DFT results

Crystal & Theory & Remark & Result \\
\hline
Fm-3m Mg2Ge(110) on Fm-3m MgO(100) & r2SCAN+rVV10 & - & interfacial work of separation 0.491 J/m^2; shortest interfacial contact distance 2.10 Å; interface dipole 1.27 eV \\
Ag(100)–ML ZrSe$_{3}$ interface & r2SCAN+rVV10 & the sheet didn't stay whole & rigid work of separation 1.25 J/m^2; monolayer–substrate separation 2.51 Å; work function Φ of the contact 4.29 eV; vacuum-level shift ΔE$_{vac}$ upon sheet adsorption 0.659 eV \\
orthorhombic TcP$_{3}$(100)/cubic InAs(100) & r2SCAN+rVV10 with HSE06 band edges & - & VBO (film − the substrate) -0.177 eV; CBO (film − the substrate) 0.482 eV \\
smithsonite (ZnCO$_{3}$) & DD-RSH-CAM with spin-orbit coupling & - & calculated energy gap 8.23 eV \\
Fm-3m Ag(111) on P63/mmc K3P(10-10), fit 2 & r2SCAN+rVV10 & - & shortest interfacial contact distance 2.98 Å; interface dipole 2.50 eV \\
hexagonal SrAgP(10-12)/orthorhombic LaYO$_{3}$(100) & r2SCAN+rVV10 with HSE06 band edges & - & VBO (film − the substrate) 3.27 eV; CBO (film − the substrate) -2.14 eV \\
cubic BAs(110)/cubic YN(100) junction & r2SCAN+rVV10 & - & interfacial work of separation 0.527 J/m^2; shortest interfacial contact distance 3.10 Å; interface dipole 0.908 eV \\
NaCl-type TmN(100)/cubic Ge(111) & r2SCAN+rVV10 with HSE06 band edges & 4f levels left out & VBO (film − the substrate) -0.716 eV; CBO (film − the substrate) -0.452 eV \\